First-principles data

PBE run on orthorhombic WP2, neutral P vacancy defect (Vac(P)) (5-fold site), 36-atom simulation cell finished: D(E) averaged from about 0.4 eV below to about 0.4 eV above E_F = 0.321 states/eV per atom
r2SCAN+D3(BJ) run on monoclinic ZrHfS2Se2 (Cm), 2D sheet, layer number N = 1 finished: harmonic mean of the directional hole effective masses = 0.226 m_0
PBE run on rhombohedral Li2PNO6 (R32), Li-site Pt (Pt(Li)), doped with 25% platinum finished: total spin magnetic moment of the cell = 1.08 μB, maximum site-projected spin moment = 0.808 μB
PBE+D3(BJ) run on rhombohedral MgNSe3 (R-3), 2D sheet, 2 monolayers finished: average nearest-neighbor distance ⟨d_NN⟩ = 2.048 angstrom, z_max − z_min of the atomic positions = 9.736 angstrom, average spacing between adjacent layers = 6.381 angstrom
PBE run on orthorhombic CrMoO4 (Cmmm), (100) slab, 9.7 Å thick (remark: not the ground state) finished: workfunction = 5.46 eV
LDA run on monoclinic Al2Ga2SiO8 (C2/m), neutral Li interstitial (Li(i)), relative to the pure elements, supercell of 39 atoms (remark: doubtful: it includes the strain energy of another functional's geometry) finished: E_form = 0.31 eV
r²SCAN run on cubic ZnS finished: computed electronic band gap = 2.72 eV; vs measured: band gap = 3.8 eV (cubic, single crystal)
PBE+D3 run on trigonal In5AlP6 (P31m) finished: harmonic mean of the directional hole effective masses = 0.198 m_0
PBE run on hexagonal NbGe2 (P6_222), (0001) slab, 9.1 Å thick finished: D(E) averaged from about 0.2 eV below to about 0.2 eV above E_F = 0.871 states/eV per atom
PBE run on rhombohedral NiCoC2O6 (R-3) finished: lattice parameter along the a axis = 4.662 angstrom, unit cell dimension c = 14.95 angstrom
PBEsol run on monoclinic Ge3Sn5 (Cm) finished: formation energy from the elements = 0.03 eV atom⁻¹
PET-MAD-S 1.6 (machine-learned potential) run on tetragonal Pt4Ru (I4/mmm) (remark: without LO-TO splitting) finished: top zone-centre optical mode = 217 cm-1
PBE+D3(BJ) run on rhombohedral BiPbAg2Li4 (R3m), (11-20) slab, 11.8 Å thick (remark: doubtful: it includes the strain energy of another functional's geometry) finished: E_surf = 0.91 J/m2
PBE+D3(BJ) run on In3Se2S (Cm), sheet, 1 layer finished: m_e* = 0.21 m_0
PBEsol run on LuScSi2O7 (C2), neutral H interstitial, 33-atom cell, from the pure elements finished: E_form = 2.68 eV
LDA run on Co3NiSi8 (Cmmm), neutral H interstitial, 24-atom cell finished: maximum host-atom displacement = 0.151 angstrom
HSE06 run on hexagonal TiSiC2 (P6_3mc), (11-20) slab, 8.0 Å thick finished: computed electronic band gap = 1.65 eV
PBE run on tetragonal Co2RuTa (P4/mmm), Ru-site Pd (Pd(Ru)), doped with 12.5% palladium finished: lattice parameter along the a axis = 3.748 angstrom, unit cell dimension c = 3.706 angstrom, doped-site bond distance d_avg, averaged over the 12 nearest neighbours = 2.662 angstrom, relative change in volume per atom = 0.250 %
PBEsol run on tetragonal InAl3 (I4/mmm), (100) slab, 6.3 Å thick finished: E_surf = 0.78 J/m2
PBE+D3(BJ) run on rhombohedral Bi2Te2Se (R-3m), 2D sheet, layer number N = 1 finished: cleavage energy E_cl = 0.44 J/m2
PBEsol run on monoclinic GeSi5N8 (Pm), Si-site Al (Al(Si)) (site 4 of 5), doped with 20% aluminum finished: lattice parameter along the a axis = 7.736 angstrom, unit-cell edge length b = 2.962 angstrom, unit cell dimension c = 7.790 angstrom, doped-site bond distance d_avg, averaged over the 4 nearest neighbours = 1.822 angstrom, relative change in volume per atom = 3.349 %
PBE+D3(BJ) run on hexagonal MoSeTe (P6_3mc), 2D sheet, 2 monolayers (remark: doubtful) finished: CBM depth below vacuum = 3.42 eV
LDA run on monoclinic GaIn4Sb3As2 (Cm) finished: cell volume per atom = 30.0 Å³ per atom
PBEsol+D3(BJ) run on monoclinic BiBr3 (C2/m), 2D sheet, 2 monolayers (remark: doubtful) finished: harmonic mean of the directional hole effective masses = 3.958 m_0